Calculated properties

When an In atom (bonded to 4 O at 2.03 to 2.25 Å) in a-InGaZnO4 at a low density of 4.75 g/cm³ (quenched structure 3, no defects) is calculated with r2SCAN (remark: such values missed their lab check, which had only other elements; a learned potential made the glass), the ¹¹⁵In NMR quadrupolar coupling parameter C_Q is 385 MHz and the asymmetry parameter η of the electric field gradient tensor is 0.65.